First-principles data

| Crystal | Symmetry | Functional | Electronic density of states at the Fermi level N(EF) [per eV per atom] |
|---|---|---|---|
| rhombohedral V2RhC | R3m | r2SCAN meta-GGA | 0.66 |
| Ta2MnB2 | Immm | r2SCAN meta-GGA | 0.45 |
| monoclinic Ca3Cu4Ga2 | C2/m | r2SCAN meta-GGA | 0.53 |
| orthorhombic Ag3In2Sn | Cmcm | r2SCAN meta-GGA | 0.37 |
| rhombohedral Ca3Pd6PtB2 | R-3m | r2SCAN meta-GGA | 0.18 |
| MnSn2 | I4/mcm | r2SCAN meta-GGA | 0.43 |
| orthorhombic La3Ni2Al2 | Pbcm | r2SCAN meta-GGA | 0.76 |
| orthorhombic Zr2Zn2In | Cmmm | r2SCAN meta-GGA | 0.45 |
| tetragonal AgTe2Se | I4/mmm | r2SCAN+rVV10 | 0.49 |
| monoclinic Sr2CaLaO4 | P2/m | r2SCAN meta-GGA | 0.21 |
| Ti3VS6 | R-3 | r2SCAN meta-GGA | 0.44 |
| Ca2Cu2Ge3 | Cmcm | r2SCAN meta-GGA | 0.31 |
| In3Cr2Cl7 | C2/m | r2SCAN+U+rVV10 | 0.074 |
| orthorhombic BaAu5Ge2 | Immm | r2SCAN meta-GGA | 0.30 |
| orthorhombic Y7Au2Se2 | Imm2 | r2SCAN meta-GGA | 0.56 |
| La2Ni3PtSb4 | P-4m2 | r2SCAN meta-GGA | 0.39 |
| V3Ir4Zn | P4/mmm | r2SCAN meta-GGA | 0.62 |
| orthorhombic La2Zn3Ga | Fmmm | r2SCAN meta-GGA | 0.67 |
| Fe2Ni3Pd4 | C2/m | r2SCAN meta-GGA | 0.88 |
| orthorhombic DyAsS | Pnma | r2SCAN meta-GGA | 0.006 |
| orthorhombic MgAg3Sn | Cmcm | r2SCAN meta-GGA | 0.27 |
| monoclinic IrIn3Sn | C2/m | r2SCAN meta-GGA | 0.50 |
| Ba2SnTeS5 | Cmc21 | r2SCAN+rVV10 | 0.11 |
| monoclinic Rb2MgU2S6 | C2/m | r2SCAN+rVV10 | 0.20 |
| rhombohedral Sc4RuInGa2 | R-3m | r2SCAN meta-GGA | 0.40 |
| tetragonal Mg5ZrPd4 | P4/mmm | r2SCAN meta-GGA | 0.41 |
| hexagonal Ni2NbSb | P63/mmc | r2SCAN meta-GGA | 0.24 |
| orthorhombic Hf6ZrTi | Amm2 | r2SCAN meta-GGA | 0.68 |
| tetragonal Hf5In4Al | P4/mmm | r2SCAN meta-GGA | 0.56 |
| H-phase Ti2AlN | - | r2SCAN meta-GGA | 0.46 |
| orthorhombic Th2PuP3 | Immm | r2SCAN meta-GGA | 0.50 |
| rhombohedral MgGa12Al6 | R-3 | r2SCAN meta-GGA | 0.37 |